Computed values

rhombohedral HgZn4S2Te3 [R3m, rhombohedral], biaxially strained by +1% in the (0001) plane, cell otherwise fixed / HSE06 / calculated smallest direct gap 0.314 eV
orthorhombic Cu2CrSiSe4 [Pmn2_1, orthorhombic], +3.6% (100) biaxial strain / r2SCAN / electronic DOS in a window of about ±0.4 eV centered on the Fermi energy 0.356 states/eV per atom / near-EF spin polarization 93.67 % / maximum site-projected spin moment 3.880 μB / energy relative to the unstrained structure 14.61 meV per atom / direction-averaged in-plane stress σip (positive for tension) 2.955 GPa
tetragonal Mo4IrCoSi2 [P-4m2, tetragonal] / r2SCAN / elastic stiffness coefficient c13 209.1 GPa / elastic stiffness coefficient c33 343.2 GPa / elastic stiffness coefficient c44 69.50 GPa / maximum site-projected spin moment 1.462 μB / isotropic Poisson ratio (VRH) 0.374 / longitudinal wave velocity of the polycrystalline aggregate 5.796 km/s
NiIn4 [Im-3m] / PBEsol (remark: doubtful) / electronic DOS in a window of about ±0.2 eV centered on the Fermi energy 0.538 states/eV per atom
tetragonal SrCu2GeS4 [I-42m, tetragonal] / HSE06 / calculated smallest direct gap 1.840 eV
monoclinic Pd2CoSn4 [C2/m, monoclinic] / optPBE-vdW / electronic DOS in a window of about ±0.2 eV centered on the Fermi energy 0.508 states/eV per atom
cubic perovskite BaNbO3 [Pm-3m] / r2SCAN / electronic DOS in a window of about ±0.2 eV centered on the Fermi energy 0.253 states/eV per atom
TiNbBi [P4/nmm] / PBEsol (remark: without LO-TO splitting) / maximum zone-center phonon frequency (no LO-TO splitting) 264 cm-1
rhombohedral In4Al3P5Bi2 [R3m, rhombohedral] / r2SCAN / enthalpy of formation -0.14 eV/atom
monoclinic Ba2LaBiO6 [C2/m, monoclinic] / r2SCAN / θD from elastic constants 322.9 K
tetragonal Zr2Pt2GaBi [I-42d, tetragonal] / PET-OMAD-S (machine-learned potential) / volume 20.9 Å³/atom
hexagonal BaAu3Cu2 [P6/mmm, hexagonal] / HSE06 / volume 20.4 Å³/atom